Calculations on an In atom (neighbours O at 2.10, 2.15, 2.15, 2.18 and 2.19 Å; nearest metal Zn at 2.92 Å; 4.38 Å from the defect) at an O vacancy (charge +1; the missing O was bonded to 3 In; nearest metals In at 1.8 Å, In at 2.0 Å, In at 2.2 Å, Zn at 3.2 Å and Zn at 3.4 Å) in InGaZnO4 (amorphous, low density, 4.75 g/cm³) with LAK on r²SCAN geometries (remark: not checked against measurements; a learned potential made the glass; the isotropic part lacks core polarization; this form is never the stable one in HSE06) yield a ¹¹⁵In isotropic hyperfine coupling constant of 95.0 MHz, a ¹¹⁵In hyperfine coupling tensor principal component (smallest in magnitude) of 94.0 MHz, a ¹¹⁵In A-tensor principal value (middle by absolute value) of 94.0 MHz and a ¹¹⁵In hyperfine coupling tensor principal component (largest in magnitude) of 97.0 MHz.